Computed values

1. cobalt monosilicide (P213), titanium incorporated on the cobalt sublattice: RPBE (remark: it's magnetic in only some functionals) local magnetic moment of the Ti defect atom along the cell's 0.00 μB